Computed values

SiS2-type beryllium diiodide, holes by HSE06+SOC → thermoelectric power at 900 K and a carrier density of 1e+18 cm⁻³ 702 uV/K, thermoelectric power at 900 K and a carrier density of 1e+19 cm⁻³ 504 uV/K, thermoelectric power at 900 K and a carrier density of 1e+20 cm⁻³ 312 uV/K, thermoelectric power at 900 K and a carrier density of 1e+21 cm⁻³ 146 uV/K
Co5Ga4Mn (space group P4/mmm, #123) by r2SCAN → vib. free energy (50 K) 37 meV atom⁻¹, vib. free energy (100 K) 35 meV atom⁻¹, vib. free energy (200 K) 21 meV atom⁻¹, vib. free energy (298 K) -3 meV atom⁻¹, vib. free energy (600 K) -119 meV atom⁻¹, vib. free energy (1000 K) -332 meV atom⁻¹